| Crystal | Method | Remark | Result |
|---|---|---|---|
| amorphous tantalum titanium zirconium yttrium oxide (Ta0.31Ti0.27Zr0.27Y0.15O2.08) | r²SCAN+rVV10 | a learned potential made the glass; this method failed its lab check; its conductivities tend to be low | Allen–Feldman thermal conductivity κ_AF at T = 100 K 0.413 W m-1 K-1; Allen–Feldman thermal conductivity κ_AF at T = 150 K 0.588 W m-1 K-1; Allen–Feldman thermal conductivity κ_AF at T = 200 K 0.717 W m-1 K-1; Allen–Feldman thermal conductivity κ_AF at T = 250 K 0.810 W m-1 K-1; Allen–Feldman thermal conductivity κ_AF at T = 400 K 0.963 W m-1 K-1; Allen–Feldman thermal conductivity κ_AF at T = 500 K 1.01 W m-1 K-1 |
| amorphous titanium barium silicon bismuth oxide (Ti0.62Ba0.19Si0.12Bi0.07O1.775) | r²SCAN+rVV10 | a learned potential made the glass; this method failed its lab check; its conductivities tend to be low | Allen–Feldman thermal conductivity κ_AF at T = 600 K 0.918 W m-1 K-1 |
| amorphous Al39.9Zr3.9O33.1N23 | r²SCAN+rVV10 | a learned potential made the glass; this method failed its lab check; its conductivities tend to be low | Allen–Feldman thermal conductivity κ_AF at T = 600 K 1.73 W m-1 K-1 |
| amorphous Si74C20N6 at 2.515 g/cm³ | r²SCAN+rVV10 | a learned potential made the glass; this method failed its lab check; its conductivities tend to be low | Allen–Feldman thermal conductivity κ_AF at T = 600 K 0.863 W m-1 K-1 |